DFT results

gas-phase EI fragmentation pathway InF2Br + e⁻ → InF2 + Br⁺ + 2e⁻
functional: CCSD(T)//ωB97X-D3(BJ)
remark: not checked against measurements
thermochemical onset at 0 K: 14.82 eV

zinc-blende GeSi (space group F-43m), interstitial Li
functional: DD-RSH-CAM + a hydrogenic model with r²SCAN's band mass
remark: a lower state may be missing; this method missed its lab check
(0/+) level relative to the valence band maximum: 0.99 eV
(0/+) level's depth below the conduction band minimum: 0.02 eV